{"compound": "Pd5GaTe", "space_group": "P4/mmm", "method": "r2SCAN", "plasma frequency [eV]": 3.43, "root mean square (RMS) electron velocity on the Fermi surface [×10⁵ m/s]": 3.89, "ρ0λ product [×10⁻¹⁶ Ω m²]": 18.6, "minimum plasma energy ħω_p [eV]": 3.42, "plasma frequency along the direction where it is highest [eV]": 3.47, "ρ × λ (best axis) [×10⁻¹⁶ Ω m²]": 17.9}
{"compound": "Y3Mg3Ir2Cu intermetallic", "space_group": "P-62m", "method": "r2SCAN", "plasma frequency [eV]": 3.32, "root mean square (RMS) electron velocity on the Fermi surface [×10⁵ m/s]": 3.84, "ρ0λ product [×10⁻¹⁶ Ω m²]": 19.4, "minimum plasma energy ħω_p [eV]": 2.72, "plasma frequency along the direction where it is highest [eV]": 4.27, "ρ × λ (best axis) [×10⁻¹⁶ Ω m²]": 11.3}
{"compound": "MnPtTe4 (manganese platinum telluride)", "space_group": "C2/m", "method": "r2SCAN+rVV10", "plasma frequency [eV]": 3.06, "root mean square (RMS) electron velocity on the Fermi surface [×10⁵ m/s]": 5.50, "ρ0λ product [×10⁻¹⁶ Ω m²]": 31.4, "minimum plasma energy ħω_p [eV]": 2.90, "plasma frequency along the direction where it is highest [eV]": 3.24, "ρ × λ (best axis) [×10⁻¹⁶ Ω m²]": 27.1}
{"compound": "Ti6TaPt5 intermetallic", "space_group": "P2/m", "method": "r2SCAN", "plasma frequency [eV]": 3.00, "root mean square (RMS) electron velocity on the Fermi surface [×10⁵ m/s]": 3.03, "ρ0λ product [×10⁻¹⁶ Ω m²]": 17.8, "minimum plasma energy ħω_p [eV]": 2.00, "plasma frequency along the direction where it is highest [eV]": 3.56, "ρ × λ (best axis) [×10⁻¹⁶ Ω m²]": 13.8}
{"compound": "YMg4 intermetallic", "space_group": "I4/m", "method": "r2SCAN", "plasma frequency [eV]": 3.95, "root mean square (RMS) electron velocity on the Fermi surface [×10⁵ m/s]": 5.13, "ρ0λ product [×10⁻¹⁶ Ω m²]": 17.9, "minimum plasma energy ħω_p [eV]": 3.74, "plasma frequency along the direction where it is highest [eV]": 4.34, "ρ × λ (best axis) [×10⁻¹⁶ Ω m²]": 16.0}
{"compound": "BaSr2", "space_group": "Cmcm", "method": "r2SCAN", "plasma frequency [eV]": 1.26, "root mean square (RMS) electron velocity on the Fermi surface [×10⁵ m/s]": 2.65, "ρ0λ product [×10⁻¹⁶ Ω m²]": 95.5, "minimum plasma energy ħω_p [eV]": 0.92, "plasma frequency along the direction where it is highest [eV]": 1.67, "ρ × λ (best axis) [×10⁻¹⁶ Ω m²]": 58.9}
{"compound": "Ba2Ag6Ga3 intermetallic", "space_group": "P-62m", "method": "r2SCAN", "plasma frequency [eV]": 3.70, "root mean square (RMS) electron velocity on the Fermi surface [×10⁵ m/s]": 4.40, "ρ0λ product [×10⁻¹⁶ Ω m²]": 19.3, "minimum plasma energy ħω_p [eV]": 3.69, "plasma frequency along the direction where it is highest [eV]": 3.71, "ρ × λ (best axis) [×10⁻¹⁶ Ω m²]": 18.5}
{"compound": "VPt6Sb (vanadium platinum antimonide)", "space_group": "P4/mmm", "method": "r2SCAN", "plasma frequency [eV]": 2.95, "root mean square (RMS) electron velocity on the Fermi surface [×10⁵ m/s]": 2.80, "ρ0λ product [×10⁻¹⁶ Ω m²]": 17.5, "minimum plasma energy ħω_p [eV]": 2.78, "plasma frequency along the direction where it is highest [eV]": 3.26, "ρ × λ (best axis) [×10⁻¹⁶ Ω m²]": 15.5}